Calculated properties

## CdAlAsSe (space group R3m)
r²SCAN and r²SCAN+rVV10 results
total (electronic + ionic) dielectric constant: 10.2

## GaSiTe3 (space group P-31m, trigonal)
r²SCAN and r²SCAN+rVV10 results
total (electronic + ionic) dielectric constant: 22.4

## Cs2TlFeF6 (space group Fm-3m, cubic)
r²SCAN+U and HSE06 results
total (electronic + ionic) dielectric constant: 12.1

## CaMg5Bi4 (space group P-3m1)
r²SCAN and r²SCAN+rVV10 results
total (electronic + ionic) dielectric constant: 22.8

## SrCaMnSe3 (space group Cmcm)
r²SCAN+rVV10 and HSE06 results
total (electronic + ionic) dielectric constant: 11.2

## Li2CoGeS4 (space group Pc)
r²SCAN and HSE06 results
total (electronic + ionic) dielectric constant: 6.9

## Zn(N3)2 (zinc azide) (space group C2, monoclinic)
DFT (r2SCAN) results
total (electronic + ionic) dielectric constant: 5.0

## ZnCrO4 (zinc chromate) (space group Cmcm, orthorhombic)
DFT (r2SCAN) results
total (electronic + ionic) dielectric constant: 10.1

## SnV4O12 (space group C2)
DFT (r2SCAN) results
total (electronic + ionic) dielectric constant: 8.3

## Zn2NCl (space group Pna21)
DFT (r2SCAN) results
remark: has imaginary modes
total (electronic + ionic) dielectric constant: 18.1

## PtIn6Ga2O8 (space group Fm-3m, cubic)
DFT (r2SCAN) results
total (electronic + ionic) dielectric constant: 14.6

## Al2SbP (space group P-4m2, tetragonal)
r²SCAN and r²SCAN+rVV10 results
total (electronic + ionic) dielectric constant: 10.8